First-principles data

Ga3 Pt1 Ru2 Sc3 (space group P-62m, hexagonal) by r²SCAN -> volume 16.9 Å³ per atom
F6 K1 Rb2 Sb1 (space group R3, rhombohedral) by r²SCAN shifted to the HSE06 gap -> energy at which direct absorption first reaches 1 per micrometre 5.92 eV, computed absorption edge offset above E<sub>g</sub> 0.02 eV, energy at which direct absorption first reaches 10 per micrometre 5.95 eV, 589 nm absorption coefficient due to k-conserving transitions 0.00 per μm, maximum theoretical PV efficiency for a 0.5-micrometer-thick absorber (direct absorption only) 0.0 %
C26H26Br2N4O2 (space group P-1) by r²SCAN+rVV10 -> electron band mass 2.40 m₀
BaIr2Al9 (space group P6/mmm) by r²SCAN -> barium electric field gradient (V<sub>zz</sub>) -2.00 ×10²¹ V/m², (V<sub>xx</sub> − V<sub>yy</sub>)/V<sub>zz</sub> at the Ba site 0.00, absolute value of the nuclear quadrupole coupling constant of barium 11.4 MHz, highest pure quadrupole resonance frequency of barium 5.71 MHz
Hg1 K3 Np2 O9 (space group P-3m1, trigonal) by r²SCAN -> closest Np–O contact distance 1.96 angstrom, closest Hg–O contact distance 2.33 angstrom, closest K–O contact distance 2.99 angstrom
Co8 Mn1 Y3 (space group R3m, rhombohedral) by r²SCAN -> saturation magnetic polarisation J<sub>s</sub> 0.94 T, spin polarization of the density of states at the Fermi level -56 %
Ba3 O9 Pu1 Sc2 (space group P-3m1, trigonal) by r²SCAN -> E<sub>form</sub> -3.35 eV per atom
Cl6 Fr3 Rh1 (space group C2/m, monoclinic) by r²SCAN+rVV10 -> electron mass 19° off the ab-plane normal 1.1 m₀, conduction-band effective mass at 19° from the a axis 1.3 m₀, electron m* (∥ b) 1.4 m₀
In1 O8 Ta1 Te2 (space group Pca2<sub>1</sub>, orthorhombic) by r²SCAN shifted to the HSE06 gap -> energy at which direct absorption first reaches 1 per micrometre 4.72 eV, computed absorption edge offset above E<sub>g</sub> 0.83 eV, energy at which direct absorption first reaches 10 per micrometre 5.10 eV, 589 nm absorption coefficient due to k-conserving transitions 0.00 per μm, maximum theoretical PV efficiency for a 0.5-micrometer-thick absorber (direct absorption only) 0.0 %
Br1 Cl5 Cs2 Tc1 (space group I4mm, tetragonal) by r²SCAN+rVV10 -> maximum sphere-projected spin moment 2.07 Bohr magnetons
Na3In2RhO6 (space group C2/m) by r²SCAN -> computed E<sub>gap</sub> 1.97 eV
Cr3Si-type Nb<sub>3</sub>Os by r²SCAN -> nearest-neighbour spacing d(Nb–Nb) 2.57 angstrom, closest Nb–Os contact distance 2.88 angstrom